PBEsol on rescaled r2SCAN geometries gives Cl migration by the interstitial mechanism in RuAl (Pm-3m) (remark: not checked against measurements; the small cell strains the saddle, raising its energy) a migration barrier for diffusion in three dimensions (without zero-point energy) of 1.40 eV and a migration barrier for diffusion in three dimensions (with zero-point energy from r2SCAN) of 1.38 eV.

DFT (r2SCAN) gives O(i) diffusion in Nb (No. 229) (remark: this method missed its lab check on diffusivities) a migration barrier for diffusion in three dimensions (without zero-point energy) of 1.13 eV and a migration barrier for diffusion in three dimensions (with zero-point energy) of 1.11 eV.

RPBE on rescaled r2SCAN geometries predicts that H(i) diffusion in Ti (No. 194) (remark: the same calculation in r2SCAN missed its lab check on activation energies) has a migration barrier for diffusion in three dimensions (without zero-point energy) of 0.47 eV and a migration barrier for diffusion in three dimensions (with zero-point energy from r2SCAN) of 0.49 eV.

PBEsol on rescaled r2SCAN geometries gives P(i) diffusion in Mo (No. 229) (remark: not checked against measurements; the barrier differs much at the rougher settings that chose the path) a migration barrier for diffusion in three dimensions (without zero-point energy) of 0.26 eV and a migration barrier for diffusion in three dimensions (with zero-point energy from r2SCAN) of 0.23 eV.

RPBE on rescaled r2SCAN geometries gives C(i) diffusion in Ti2N (No. 136) (in its equilibrium configuration C kicks out a host N atom and occupies its site) (remark: not checked against measurements; the lowest interstitial has a host atom off its site, which may take a high barrier to reach; in the undisturbed crystal it would dissolve less, bind to vacancies much more strongly and perhaps move faster; reaching this path from the most stable site may cost more) a migration barrier for diffusion in three dimensions (without zero-point energy) of 2.74 eV and a migration barrier for diffusion in three dimensions (with zero-point energy from r2SCAN) of 2.71 eV.

DFT (r2SCAN) predicts that C(i) diffusion in ZrN (No. 225) (in its equilibrium configuration C kicks out a host N atom and occupies its site) (remark: not checked against measurements) has a migration barrier for diffusion in three dimensions (without zero-point energy) of 2.20 eV and a migration barrier for diffusion in three dimensions (with zero-point energy) of 2.17 eV.

PBEsol on rescaled r2SCAN geometries gives O(i) diffusion in Rh (No. 225) (remark: the same calculation in r2SCAN missed its lab check on diffusivities) a migration barrier for diffusion in three dimensions (without zero-point energy) of 1.58 eV and a migration barrier for diffusion in three dimensions (with zero-point energy from r2SCAN) of 1.54 eV.

r2SCAN+rVV10 on rescaled r2SCAN geometries gives O migration by the interstitial mechanism in Ru2Al3 (I4/mmm) (remark: not checked against measurements) a migration barrier for diffusion in three dimensions (without zero-point energy) of 2.48 eV and a migration barrier for diffusion in three dimensions (with zero-point energy from r2SCAN) of 2.47 eV.

r2SCAN+rVV10 on rescaled r2SCAN geometries gives H migration by the interstitial mechanism in MoN (Pnma) (remark: not checked against measurements) a migration barrier for diffusion in three dimensions (without zero-point energy) of 0.64 eV and a migration barrier for diffusion in three dimensions (with zero-point energy from r2SCAN) of 0.67 eV.

PBEsol on rescaled r2SCAN geometries gives Br(i) diffusion in NiAl (No. 221) (remark: not checked against measurements; the small cell strains the interstitial, raising its energy; the small cell strains the saddle, raising its energy) a migration barrier for diffusion in three dimensions (without zero-point energy) of 0.38 eV and a migration barrier for diffusion in three dimensions (with zero-point energy from r2SCAN) of 0.37 eV.

r2SCAN+rVV10 on rescaled r2SCAN geometries gives He migration by the interstitial mechanism in Cu (Fm-3m) (remark: not checked against measurements) a migration barrier for diffusion in three dimensions (without zero-point energy) of 0.09 eV and a migration barrier for diffusion in three dimensions (with zero-point energy from r2SCAN) of 0.06 eV.

RPBE on rescaled r2SCAN geometries predicts that F(i) diffusion in IrO2 (No. 136) (remark: not checked against measurements) has a migration barrier for diffusion in three dimensions (without zero-point energy) of 1.80 eV and a migration barrier for diffusion in three dimensions (with zero-point energy from r2SCAN) of 1.79 eV.

PBEsol on rescaled r2SCAN geometries gives H(i) diffusion in Ir (No. 225) (remark: the same calculation in r2SCAN missed its lab check on activation energies) a migration barrier for diffusion in three dimensions (without zero-point energy) of 0.45 eV and a migration barrier for diffusion in three dimensions (with zero-point energy from r2SCAN) of 0.57 eV.

RPBE predicts that O(i) diffusion in Co (No. 194) (ferromagnetic phase) (remark: this method missed its lab check on diffusivities) has a migration barrier for diffusion in three dimensions (without zero-point energy) of 0.86 eV and a migration barrier for diffusion in three dimensions (with zero-point energy) of 0.85 eV.

DFT (r2SCAN) gives Cl(i) diffusion in TiAl3 (No. 139) (remark: not checked against measurements) a migration barrier for diffusion in three dimensions (without zero-point energy) of 0.56 eV and a migration barrier for diffusion in three dimensions (with zero-point energy) of 0.54 eV.

PBEsol on rescaled r2SCAN geometries predicts that Cl migration by the interstitial mechanism in Al3Sc (Pm-3m) (remark: not checked against measurements) has a migration barrier for diffusion in three dimensions (without zero-point energy) of 0.34 eV and a migration barrier for diffusion in three dimensions (with zero-point energy from r2SCAN) of 0.34 eV.